Simulation summary

crystal & symmetry & case & functional & remark & result \\
\hline
ZrTa$_{2}$C$_{3}$ & P$\bar{3}$m1 & biaxial ε$_{∥}$ = +3.6%, (0001) plane & rev-vdW-DF2 & - & density of states N(E) averaged over approximately E$_{F}$ ± 0.4 eV 0.288 states/eV per atom \\
Li$_{3}$Fe$_{3}$PdO$_{8}$ & R$\bar{3}$m & - & PBEsol & doubtful: two programs disagree under PBEsol & density of states N(E) averaged over approximately E$_{F}$ ± 0.4 eV 0.405 states/eV per atom \\
InAgO & P$\bar{4}$2m & - & PBEsol & - & density of states N(E) averaged over approximately E$_{F}$ ± 0.4 eV 0.214 states/eV per atom \\
NbMo$_{3}$S$_{8}$ & Pmm2 & - & r2SCAN+rVV10 & doubtful & density of states N(E) averaged over approximately E$_{F}$ ± 0.4 eV 0.224 states/eV per atom \\
CsW$_{2}$Se$_{6}$ & Fd$\bar{3}$m & - & PBE & doubtful & density of states N(E) averaged over approximately E$_{F}$ ± 0.4 eV 0.620 states/eV per atom \\
Sb$_{3}$B$_{5}$N$_{8}$ & P3m1 & - & LDA & - & density of states N(E) averaged over approximately E$_{F}$ ± 0.4 eV 0.095 states/eV per atom \\
CoNi$_{3}$Si$_{8}$ & C2/m & - & r²SCAN & - & density of states N(E) averaged over approximately E$_{F}$ ± 0.4 eV 0.184 states/eV per atom \\
HfWTi2O8 & C222 & +3% biaxial strain in the (001) plane & PBEsol & - & density of states N(E) averaged over approximately E$_{F}$ ± 0.4 eV 0.491 states/eV per atom; spin polarization near E$_{F}$ 54.19 %; largest local spin magnetic moment μ$_{spin}$ 0.553 Bohr magnetons; E$_{strained}$ − E$_{unstrained}$ 10.35 meV per atom; ⟨σ$_{∥}$⟩ (tension positive) 4.579 GPa \\
AlGaNAs & Pm & - & r2SCAN+D3(BJ) & - & density of states N(E) averaged over approximately E$_{F}$ ± 0.4 eV 0.068 states/eV per atom \\
Si$_{2}$C & P3m1 & - & PBE & - & density of states N(E) averaged over approximately E$_{F}$ ± 0.4 eV 0.151 states/eV per atom \\
ordered Mo$_{0.5}$W$_{0.5}$N & P$\bar{6}$m2 & P$\bar{6}$m2-ordered, unlike-pair fraction 6% & PW91 & - & density of states N(E) averaged over approximately E$_{F}$ ± 0.4 eV 0.460 states/eV per atom \\
PdNi$_{3}$Si$_{8}$ & Cmmm & - & PBEsol & - & density of states N(E) averaged over approximately E$_{F}$ ± 0.4 eV 0.306 states/eV per atom \\
WNb$_{2}$Mo$_{3}$Co$_{7}$ & R3m & biaxial ε$_{∥}$ = +0.75%, (11$\bar{2}$0) plane & r²SCAN & - & density of states N(E) averaged over approximately E$_{F}$ ± 0.4 eV 1.019 states/eV per atom; spin polarization near E$_{F}$ -24.63 %; largest local spin magnetic moment μ$_{spin}$ 1.906 Bohr magnetons \\
SrEu & Cmmm & - & PBE & - & density of states N(E) averaged over approximately E$_{F}$ ± 0.4 eV 2.132 states/eV per atom; largest local spin magnetic moment μ$_{spin}$ 6.929 Bohr magnetons \\
KLiTi$_{4}$O$_{8}$ & F$\bar{4}$3m & - & r²SCAN & - & density of states N(E) averaged over approximately E$_{F}$ ± 0.4 eV 0.360 states/eV per atom \\
Cd4InGaO6 & P2/m & - & r²SCAN & - & density of states N(E) averaged over approximately E$_{F}$ ± 0.4 eV 0.150 states/eV per atom \\
CaZrRh2In10 & Pmmm & -1.2% uniaxial strain along [001] & WC & - & density of states N(E) averaged over approximately E$_{F}$ ± 0.4 eV 0.418 states/eV per atom \\
ordered W$_{0.5}$Mo$_{0.5}$Al$_{5}$ & P312 & external pressure of 8 GPa & PBE & - & density of states N(E) averaged over approximately E$_{F}$ ± 0.4 eV 0.171 states/eV per atom \\
Pd$_{3}$ZnO$_{4}$ & Pm$\bar{3}$n & - & PBE & - & density of states N(E) averaged over approximately E$_{F}$ ± 0.4 eV 0.217 states/eV per atom; Hill shear modulus 34.82 GPa; Hill-averaged Young's modulus 97.90 GPa; second-order elastic constant C$_{11}$ 258.9 GPa; second-order elastic constant C$_{12}$ 129.8 GPa; second-order elastic constant C$_{44}$ 22.44 GPa \\
GaIn$_{2}$As$_{3}$ & Cmcm & external pressure of 6 GPa & PBE & - & density of states N(E) averaged over approximately E$_{F}$ ± 0.4 eV 0.480 states/eV per atom \\
Ba3SrSi8 & Cmmm & +0.8% biaxial strain in the (001) plane & PBE & - & density of states N(E) averaged over approximately E$_{F}$ ± 0.4 eV 0.477 states/eV per atom \\
AgSbOSe & P3m1 & - & PBE+D3(BJ) & - & density of states N(E) averaged over approximately E$_{F}$ ± 0.4 eV 0.344 states/eV per atom \\
Ni5AuZn6 & Pmmm & - & r²SCAN & - & density of states N(E) averaged over approximately E$_{F}$ ± 0.4 eV 0.320 states/eV per atom \\
W$_{2}$Mo$_{2}$GeSi$_{7}$ & P4mm & biaxial ε$_{∥}$ = -2.4%, (001) plane & r²SCAN & - & density of states N(E) averaged over approximately E$_{F}$ ± 0.4 eV 0.111 states/eV per atom; E$_{strained}$ − E$_{unstrained}$ 26.05 meV per atom; ⟨σ$_{∥}$⟩ (tension positive) -13.13 GPa \\